Calculated properties

compound	symmetry	case	functional	result
PdLa₂Ca (100)	Pnma	11.1 Å thin film	HSE06 hybrid DFT	density of states within about 0.2 eV of the Fermi level 0.973 states/eV per atom
AuTi₃N	Cmcm	C_N, 1 out of 6	HSE06 hybrid DFT	density of states within about 0.4 eV of the Fermi level 0.509 states/eV per atom
rock-salt lead polonide (001)	-	16.4 Å thin film	HSE06 hybrid DFT	surface energy 0.17 J/m²
Al₇P₄As₂Sb	R3m	As_Al⁰ (site 7 of 7), 56-atom supercell, elemental reference states	r2SCAN+D4	formation energy 2.78 eV